Formula; Case; Functional; Remark; Result
a-InGaZnO4; "In atom (neighbours O at 2.00, 2.01, 2.03 and 2.09 Å; nearest metal Zn at 3.04 Å; 1.96 Å from the defect) at an O vacancy (charge +2; the missing O was bonded to 2 In and 1 Zn; nearest metals In at 2.0 Å, In at 2.1 Å, Zn at 2.8 Å, Zn at 3.5 Å and Ga at 3.6 Å)"; HSE06 ΔSCF on r2SCAN geometries; "not checked against measurements; a learned potential made the glass; includes a lasting rearrangement of the glass; without the cell's charged background, about 0.2 eV higher per unit of positive charge"; In 3d core-level shift (CLS) from the mean In binding energy in the pristine film 0.54 eV
amorphous oxide with a metal composition of In:Ga:Zn = 5:1:3; "In atom (with a share of the trapped electrons; neighbours O at 2.11, 2.20, 2.20, 2.22 and 2.49 Å; nearest metal In at 2.84 Å; 2.12 Å from the defect) at an O vacancy (charge 0; the missing O was bonded to 3 In and 1 Ga; nearest metals In at 2.0 Å, In at 2.1 Å, In at 2.3 Å, Ga at 2.6 Å and In at 3.5 Å)"; LAK ΔSCF on r2SCAN geometries; "not checked against measurements; a learned potential made the glass; it may ionize in a larger cell"; In 3d core-level shift (CLS) from the mean In binding energy in the pristine film -0.40 eV
cubic indium(III) oxide; bromine atom occupying an oxygen lattice site (BrO), charge +1, atom: In with 5 O at 2.06 to 2.22 Å and 1 Br at 2.57 Å, 2.6 Å from the defect; HSE06 ΔSCF on r2SCAN geometries; such values missed their lab check, which had only other elements; "In 3d core-level shift relative to the same site in the perfect crystal 0.75 eV; In 3d core-level binding energy shift relative to the average over In sites in the perfect crystal 0.70 eV"
amorphous oxide with a metal composition of In:Ga:Zn = 2:1:1; "metal with a share of the trapped electrons at an O vacancy holding one H (charge -1; with two electrons trapped on metals)"; LAK ΔSCF on r2SCAN geometries; "not checked against measurements; a learned potential made the glass; without the cell's charged background, about 0.2 eV higher per unit of positive charge; most sites may ionize in a larger cell; some sites aren't minima in HSE06; some sites include a lasting rearrangement of the glass; most sites are probably less stable than at charge +1"; "In 3d ⟨ΔEb⟩ over 17 In sites (zero at the mean In binding energy of the film without defects) -0.47 eV; lowest In 3d binding energy shift among 17 In sites with respect to the In average in the defect-free film -0.81 eV; shift in In 3d core-electron binding energy (ΔCEBE) from the In average of the film without defects, maximum of 17 indium sites -0.12 eV; In 3d ⟨ΔEb⟩ over the 4 sites with bonds to 3 O (zero at the mean In binding energy of the film without defects) -0.51 eV; In 3d ⟨ΔEb⟩ over the 10 sites with bonds to 4 O (zero at the mean In binding energy of the film without defects) -0.42 eV"
amorphous In-Ga-O with In:Ga = 1:1; "In atom (neighbours O at 2.03, 2.06, 2.15, 2.17 and 2.21 Å; nearest metal Ga at 3.17 Å), quenched structure 1, no defects"; HSE06 ΔSCF on r2SCAN geometries; "not checked against measurements; a learned potential made the glass"; In 3d core-level shift (CLS) from the mean In binding energy in the pristine film -0.09 eV
amorphous oxide with a metal composition of In:Ga:Zn = 1:4:1; "In atom (with a share of the trapped electrons; neighbours O at 2.10, 2.12, 2.16 and 2.35 Å; nearest metal Ga at 2.74 Å; 1.77 Å from the defect) at an O vacancy holding one H (charge -1; as H on metal; the missing O was bonded to 1 In and 2 Ga; nearest metals Ga at 1.7 Å, In at 1.8 Å, Ga at 2.3 Å, Ga at 3.2 Å and Ga at 3.3 Å)"; HSE06 ΔSCF on r2SCAN geometries; "not checked against measurements; a learned potential made the glass; metals trap two of the electrons, and in HSE06 such forms are almost never as stable as charge +1; without the cell's charged background, about 0.2 eV higher per unit of positive charge"; In 3d core-level shift (CLS) from the mean In binding energy in the pristine film -0.56 eV
amorphous oxide with a metal composition of In:Ga:Zn = 4:2:3; "In atom (neighbours O at 2.10, 2.18, 2.20, 2.24 and 2.27 Å; H at 1.87 Å; nearest metal In at 2.98 Å; 1.87 Å from the defect) at an O vacancy holding two H (charge 0; as two H on metals; the missing O was bonded to 3 In; nearest metals In at 1.9 Å, In at 2.2 Å, In at 2.3 Å, Zn at 2.9 Å and Zn at 3.2 Å)"; r2SCAN ΔSCF; "not checked against measurements; a learned potential made the glass"; In 3d core-level shift (CLS) from the mean In binding energy in the pristine film -0.28 eV
amorphous oxide with a metal composition of In:Ga:Zn = 3:1:2; "In atom (with a share of the trapped electrons; neighbours O at 2.05, 2.08, 2.27, 2.33 and 2.59 Å; nearest metal In at 2.82 Å; 3.59 Å from the defect) at interstitial H (charge -1; as a hydroxyl; nearest metals Zn at 2.2 Å, In at 2.5 Å, In at 2.7 Å, Ga at 3.3 Å and Ga at 3.3 Å)"; HSE06 ΔSCF on r2SCAN geometries; "not checked against measurements; a learned potential made the glass; the structure isn't a minimum in HSE06; it may ionize in a larger cell; metals trap two of the electrons, and in HSE06 such forms are almost never as stable as charge +1; includes a lasting rearrangement of the glass; without the cell's charged background, about 0.2 eV higher per unit of positive charge"; In 3d core-level shift (CLS) from the mean In binding energy in the pristine film -0.22 eV